{"formula": "BaSrHf2O6", "sg": "I-42m", "xc": "SevenNet-l3i5 (machine-learned potential)", "ΔEf [eV per atom]": -3.38}
{"formula": "monoclinic La2ScLuO6", "sg": "#6", "xc": "PBEsol", "ρ [g/cm^3]": 6.170, "mean NN distance [Å]": 2.128, "a-axis length [Å]": 6.226, "unit cell dimension b [Å]": 4.010, "c-axis length [Å]": 6.622, "angle β between the conventional lattice vectors a and c [deg]": 104.9}
{"formula": "orthorhombic ordered ScAs0.5Sb0.5", "sg": "#74", "xc": "r²SCAN", "ΔE vs. P4/mmm order [meV/atom]": -23.92}
{"formula": "CaLa2HfO6", "sg": "R-3", "xc": "PBEsol", "atomic volume [Å³/atom]": 14.5}